Simulation summary

Task: estimate the r2SCAN meta-GGA result for BiMg₂ScO₆ in R3.
Answer: Bi phonon band center 161 cm^-1, Mg phonon band center 322 cm^-1, Sc phonon band center 279 cm^-1 and O phonon band center 428 cm^-1

Task: estimate the r²SCAN+rVV10 result for AuAsSe in Cm.
Answer: Au phonon band center 100 cm^-1, As phonon band center 165 cm^-1 and Se phonon band center 151 cm^-1

Task: estimate the r2SCAN meta-GGA result for Na₂MnTiS₄ in P2/m.
Answer: Na phonon band center 166 cm^-1, Mn phonon band center 147 cm^-1, Ti phonon band center 172 cm^-1 and S phonon band center 222 cm^-1

Task: estimate the r2SCAN meta-GGA result for CuInSeS in Cc.
Answer: phonon band center 162 cm^-1, first-moment Debye temperature 311 K, maximum phonon gap width Δω_max 52 cm^-1, zero-point vibrational energy 30.2 meV per atom and cV(298 K) 0.323 kJ/(kg K)

Q: What does r2SCAN meta-GGA give for TaBe3 in R-3m?
A: The Ta phonon band center is 151 cm^-1 and the Be phonon band center is 515 cm^-1.

Task: estimate the r²SCAN+rVV10 result for LaAs₂ in P2₁/c.
Answer: La phonon band center 114 cm^-1 and As phonon band center 150 cm^-1

Task: estimate the r2SCAN meta-GGA result for CdGa₄As₄Se in R3m.
Answer: Cd phonon band center 104 cm^-1, Ga phonon band center 174 cm^-1, As phonon band center 182 cm^-1 and Se phonon band center 155 cm^-1

Q: What does r²SCAN+U give for Mn(CO3)2 in P21/c?
A: The Mn phonon band center is 332 cm^-1, the C phonon band center is 982 cm^-1 and the O phonon band center is 546 cm^-1.

Task: estimate the r²SCAN+rVV10 result for Cu₂HgGeTe₃S in Cm.
Answer: Cu phonon band center 122 cm^-1, Hg phonon band center 59 cm^-1, Ge phonon band center 179 cm^-1, Te phonon band center 116 cm^-1 and S phonon band center 251 cm^-1

Task: estimate the r2SCAN meta-GGA result for CuBF₄ in P2₁/c.
Answer: Cu phonon band center 131 cm^-1, B phonon band center 892 cm^-1 and F phonon band center 358 cm^-1

Q: What does r²SCAN+rVV10 give for IrSe₂F in R3m?
A: The Ir phonon band center is 155 cm^-1, the Se phonon band center is 209 cm^-1 and the F phonon band center is 235 cm^-1.

Q: What does r2SCAN meta-GGA give for Ba₂AlRuO₆ in R-3m?
A: The Ba phonon band center is 108 cm^-1, the Al phonon band center is 376 cm^-1, the Ru phonon band center is 269 cm^-1 and the O phonon band center is 414 cm^-1.